PBE gives LN-type zinc metatitanate a lattice parameter along the a axis of 5.140 Å, a unit-cell parameter c of 13.94 Å, a density ρ of 5.035 g cm⁻³ and a mean nearest-neighbour distance of 1.903 Å. Experiment gives it a = 5.095, c = 13.718 Å (LiNbO3 type). Experiment gives ZnTiO3 (R-3) a density of 5.12 g/cm³ (298 K).